Calculated properties

Compound & Symmetry & Functional & Frohlich binding (hole) [meV] & Frohlich binding (electron) [meV] \\
\hline
In2S3 & R-3c & r2SCAN & 48 & 17 \\
AgInMg2Te4 & I-42m, #121 & r2SCAN & 21 & 9 \\
monoclinic GaAlO3 & C2/m & r2SCAN & 426 & 126 \\
LiNbO6Sr3 & R-3c, #167 & r2SCAN & 372 & 249 \\
CuInSTe & Cc, #9 & r2SCAN & 13 & 4 \\
AsGa4Sb3 & I-42m, #121 & r2SCAN & 2 & 1 \\
wolframite InTaO4 & P2/c & r2SCAN & 250 & 180 \\
hexagonal InO3Y & P63cm, #185 & r2SCAN & 272 & 101 \\